optB86b-vdW predicts that SrZn$_2$GaSi (I4mm, No. 107) (+0.8% uniaxial strain along [100]) has a calculated E$_{gap}$ of 0.00 eV.